Simulation summary

MgMn2O4 (I41/amd) was studied in r²SCAN+U, where its surface oxygen vacancy formation energy equals 3.32 eV.
Within r²SCAN, Ca3MoO6 (P2_1/c, no. 14) (element: O) is found to have a surface oxygen vacancy formation energy of 4.15 eV.
Within r²SCAN+U, TiV2O4 (Fd-3m, no. 227) is found to have a surface oxygen vacancy formation energy of 5.30 eV.
Within r²SCAN+U, Mn2TiO4 (P4_322, no. 95) is found to have a surface oxygen vacancy formation energy of 5.23 eV.
orthorhombic Al2Mo3O12 was studied in r²SCAN, where its surface oxygen vacancy formation energy equals 4.48 eV.
Zn3CoFe8O16 (P-4m2, no. 115) was studied in r²SCAN+U, where its surface oxygen vacancy formation energy equals 3.21 eV.
Rb2VO3 (Cmcm, no. 63) was studied in r²SCAN+U, where its surface oxygen vacancy formation energy equals 5.25 eV.
Within r²SCAN+U, SrBiVO5 (P-1, no. 2) is found to have a surface oxygen vacancy formation energy of 3.70 eV.